| Compound | Space group | Case | Theory | Result |
|---|---|---|---|---|
| tetragonal CoPTi₄ | I422, no. 97 | - | r2SCAN+SOC | mean atomic volume 14.5 Å³ per atom |
| tetragonal AgAl₂AuLa₈ | I4/mmm, no. 139 | +1.5% shear deformation between [100] and [001] | DFT-r2SCAN | electronic DOS in a window of about ±0.4 eV centered on the Fermi energy 0.961 states/eV per atom; ΔE vs. the undeformed cell 0.560 meV/atom; shearing stress (τ) 0.394 GPa |